DFT results

We ran ωB97M-V//r2SCAN+rVV10 on the reaction N-H* + MoO2Cl2 → N-MoO2Cl* + HCl on aminated (001) facet of monoclinic HfO2 with bridge sites occupied by NH2 at 3.8 groups/nm² and OH at 3.8 groups/nm² (supercell area of 1.06 nm²) (remark: not checked against measurements; the slab has a lower form) and found that its reaction energy (from the separated reactants to the adsorbed products) is -1.25 eV, its reaction energy (from the separated reactants to the separated products) is -0.71 eV and its desorption energy of the gaseous product is 0.54 eV. We ran optB88-vdW//r2SCAN+rVV10 on the reaction Si-H* + Mo(PhEt)2 → Si-Mo(PhEt)(PhEt·H)* (Mo(PhEt)2 = bis(ethylbenzene)molybdenum) on fully H-covered 4H-SiC(0001) with one adatom on each top Si site (supercell area of 0.98 nm²) (remark: not checked against measurements; a structure isn't fully relaxed; on the hexagonally stacked one of this polytype's two terraces; other bonds change too) and found that its reaction energy (from the separated reactants to the adsorbed products) is 1.99 eV. When the reaction [C6H5O3P]H* + MoCl5 → [C6H5O3P]MoCl4* + HCl at a full inhibitor layer of phenylphosphonic acid (bound by PhPO3H2 + OH* → PC6H6O3* + H2O; 3.6 per nm²), less one molecule per cell, on amorphous Al2O3 with 7.2×10¹⁴ OH/cm² (supercell area of 1.11 nm²) is calculated with HSE06-D3(BJ)//r2SCAN+rVV10 (remark: not checked against measurements; one patch of a glass that a learned potential made; the reference layer relaxed to a lower form; the slab has a lower form), the reaction energy (from the separated reactants to the separated products) is -0.33 eV. We ran RPBE//r2SCAN+rVV10 on the reaction C3H9OSi* + H2 → C3H10OSi + H* at a full inhibitor layer of (dimethylamino)trimethylsilane (bound by SiMe3(NMe2) + H* → SiC3H9* + C2H7N; 2.5 per nm²) on disordered RuO2 layer on Ru(0001), with 3.8 OH per nm² (a model of ruthenium's native oxide) (1.57 nm² cell) (remark: r2SCAN+rVV10 missed its lab check on layers' densities and losses; its electronic state is in doubt; one patch of a glass that a learned potential made) and found that its reaction energy (from the separated reactants to the adsorbed products) is -0.76 eV, its reaction energy (from the separated reactants to the separated products) is -1.07 eV and its desorption energy of the gaseous product is -0.31 eV. When the reaction C4H9S* + H2 → BuSH + H* at a full inhibitor layer of butanethiol (bound by BuSH + OH* → C4H9S* + H2O; 5.7 per nm²) on wurtzite CoO(0001) with 5.7 bridging OH per nm² (a model of cobalt's native oxide) (1.40 nm² cell) is calculated with HSE06-D3(BJ)//r2SCAN+rVV10 (remark: r2SCAN+rVV10 missed its lab check on layers' densities and losses; the reference surface relaxed to a lower form; the surface rearranged as it relaxed), the reaction energy (from the separated reactants to the separated products) is 1.91 eV. We ran HSE06-D3(BJ)//r2SCAN+rVV10 on the reaction GeCl4 → GeCl3* + Cl* (opening one of the surface's Si-Ge bonds) on H-terminated Si0.5Ge0.5(100)-(2×1) (one H per dimer atom) (supercell area of 1.22 nm²) (remark: not checked against measurements; one random arrangement of the alloy; other bonds change too) and found that its reaction energy (from the separated reactants to the adsorbed products) is 0.13 eV. When the reaction [C6H5N]H* + Si(NCO)4 → [C6H5N]Si(NCO)3* + HNCO at a full inhibitor layer of aniline (bound by aniline → C6H6N* + ½ H2; 2.6 per nm²) on clean Mo(110) surface (supercell area of 1.54 nm²) is calculated with rev-vdW-DF2//r2SCAN+rVV10 (remark: not checked against measurements), the reaction energy (from the separated reactants to the adsorbed products) is 0.53 eV and the reaction energy (from the separated reactants to the separated products) is 0.21 eV. We ran HSE06-D3(BJ)//r2SCAN+rVV10 on the reaction BuPO3H2* → BuPO3H2 at a full inhibitor layer of butylphosphonic acid (bound by BuPO3H2 + OH* → PC4H10O3* + H2O; 3.4 per nm²) on amorphous MoO3 with 4.1 OH/nm² (model of the native oxide on Mo) (supercell area of 1.46 nm²) (remark: r2SCAN+rVV10 missed its lab check on layers' densities and losses; one patch of a glass that a learned potential made) and found that its reaction energy (to the separated products) is 2.10 eV. We ran optB88-vdW//r2SCAN+rVV10 on the reaction MoOCl4 → MoCl4* + O* on Ru(0001), with a full layer of H in fcc hollows (1.01 nm² cell) (remark: not checked against measurements) and found that its reaction energy (from the separated reactants to the adsorbed products, with the surface annealed) is 0.18 eV. When the reaction Ru(dmbd)(CO)3 → C9H9O3Ru* + H* (by C-H scission, on the surface's metal atoms; Ru(dmbd)(CO)3 = tricarbonyl(2,3-dimethylbutadiene)ruthenium) on bare cubic-phase TaN(100) with a distortion (supercell area of 1.54 nm²) is calculated with RPBE//r2SCAN+rVV10 (remark: not checked against measurements; a structure isn't fully relaxed; its electronic state is in doubt; other bonds change too; the ideal slab's distortion is peculiar to this cell), the reaction energy (from the separated reactants to the adsorbed products) is -0.34 eV. We ran HSE06-D3(BJ)//r2SCAN+rVV10 on the reaction O-H* + HfCp(NMe2)3 → O-Hf(NMe2)3* + CpH (with further changes of bonds; HfCp(NMe2)3 = (cyclopentadienyl)tris(dimethylamido)hafnium) on α-cristobalite SiO2(101) surface with a single-silanol density of 4.9 nm⁻² (supercell area of 1.63 nm²) (remark: not checked against measurements; other bonds change too) and found that its reaction energy (from the separated reactants to the separated products) is -2.11 eV. We ran optB88-vdW//r2SCAN+rVV10 on the reaction Ru(chd)(CO)3 → Ru(CO)3* + chd* (Ru(chd)(CO)3 = tricarbonyl(1,3-cyclohexadiene)ruthenium) at a full inhibitor layer of acetylacetone (enol) (bound by Hacac → C5H7O2* + ½ H2; 2.7 per nm²) on clean Cu(111) surface (supercell area of 1.48 nm²) (remark: not checked against measurements; the inhibitors move aside, over an unknown barrier) and found that its reaction energy (from the separated reactants to the adsorbed products) is -0.68 eV. We ran r2SCAN+rVV10 on the reaction MoO2Cl2 → MoO2Cl* + Cl* at a full inhibitor layer of 1,2-ethanedithiol (bound by ethanedithiol → C2H5S2* + ½ H2; 3.4 per nm²), less one molecule per cell, on clean (100) surface of TiN (supercell area of 1.78 nm²) (remark: not checked against measurements; other bonds change too; the reference layer relaxed to a lower form) and found that its reaction energy (from the separated reactants to the adsorbed products) is -3.71 eV. We ran r2SCAN+rVV10 on the reaction MoO2Br2 → MoO2Br* + Br* at a full inhibitor layer of (dimethylamino)trimethylsilane (bound by SiMe3(NMe2) → SiC5H14N* + ½ H2; 2.0 per nm²) on clean W(110) surface (supercell area of 1.48 nm²) (remark: not checked against measurements) and found that its reaction energy (from the separated reactants to the adsorbed products) is -4.37 eV. We ran optB88-vdW//r2SCAN+rVV10 on the reaction [C2H3O2]* + MoCl5 → Cl* + [C2H3O2]MoCl4 at a full inhibitor layer of acetic acid (bound by AcOH + OH* → C2H3O2* + H2O; 3.4 per nm²), less one molecule per cell, on W native oxide, modeled as a-WO3 with 4.1 OH/nm² (supercell area of 1.46 nm²) (remark: not checked against measurements; one patch of a glass that a learned potential made) and found that its reaction energy (from the separated reactants to the adsorbed products) is -0.83 eV and its reaction energy (from the separated reactants to the separated products) is -0.03 eV. We ran optB88-vdW//r2SCAN+rVV10 on the reaction Ru(PhEt)(Et-chd·H)* + H2 → Ru(Et-chd·H)(H2)* + PhEt (with further changes of bonds, with the co-reactant's H-H bond parted) on hydroxylated monoclinic ZrO2(-111), with 4.5 bridging OH per nm², carrying the product of O-H* + Ru(PhEt)(Et-chd) → O-Ru(PhEt)(Et-chd·H)* (supercell area of 1.33 nm²) (remark: not checked against measurements; other bonds change too) and found that its reaction energy (from the separated reactants to the adsorbed products) is -0.42 eV, its reaction energy (from the separated reactants to the separated products) is 0.45 eV and its desorption energy of the gaseous product is 0.87 eV. We ran optB88-vdW//r2SCAN+rVV10 on the reaction N-H* + Ru(EtCp)2 → N-Ru(EtCp)* + EtCpH (Ru(EtCp)2 = bis(ethylcyclopentadienyl)ruthenium) at a full inhibitor layer of 1,2-ethanedithiol (bound by ethanedithiol + NH2* → C2H5S2* + NH3; 3.4 per nm²), less one molecule per cell, on amorphous Si3N4 film surface with NH2 and NH site densities of 4.3 and 4.3 nm⁻², respectively (supercell area of 1.16 nm²) (remark: not checked against measurements; its edge-sharing tetrahedra may be unusually reactive; one patch of a glass that a learned potential made; the reference layer relaxed to a lower form; the slab has a lower form) and found that its reaction energy (from the separated reactants to the adsorbed products) is 1.00 eV. We ran optB88-vdW//r2SCAN+rVV10 on the reaction Ru(EtCp)(dmpd) → C14H19Ru* + H* (by C-H scission; Ru(EtCp)(dmpd) = (2,4-dimethylpentadienyl)(ethylcyclopentadienyl)ruthenium) on bare Co(0001) (0.84 nm² cell) (remark: not checked against measurements) and found that its reaction energy (from the separated reactants to the adsorbed products, with the surface annealed) is -1.70 eV. We ran rev-vdW-DF2//r2SCAN+rVV10 on the reaction C4H7O* → C4H6O + H* at a full inhibitor layer of butanal (bound by butanal → C4H7O* + ½ H2; 5.4 per nm²) on clean Pt(111) surface (supercell area of 1.67 nm²) (remark: r2SCAN+rVV10 missed its lab check on layers' densities and losses; other bonds change too; the reference surface relaxed to a lower form) and found that its reaction energy (to the separated products) is 1.92 eV and its desorption energy of the gaseous product is 1.54 eV. When the reaction Mo(PhEt)2 → Mo(PhEt)* + PhEt (Mo(PhEt)2 = bis(ethylbenzene)molybdenum) on amorphous InGaZnO4 with 6.9 OH per nm² (1.16 nm² cell) is calculated with HSE06-D3(BJ)//r2SCAN+rVV10 (remark: not checked against measurements; one patch of a glass that a learned potential made; the slab has a lower form), the reaction energy (from the separated reactants to the adsorbed products) is -0.57 eV, the reaction energy (from the separated reactants to the separated products) is 0.08 eV, the reaction energy (from the separated reactants to the separated products, with the surface annealed) is -0.05 eV and the desorption energy of the gaseous product is 0.66 eV. When the reaction Si-H* + HfCl4 → Si-Cl* + HfHCl3 on Si(110), with one H on each top Si atom (1.25 nm² cell) is calculated with ωB97M-V//r2SCAN+rVV10 (remark: not checked against measurements), the reaction energy (from the separated reactants to the adsorbed products) is 0.56 eV, the reaction energy (from the separated reactants to the separated products) is 1.08 eV and the desorption energy of the gaseous product is 0.52 eV.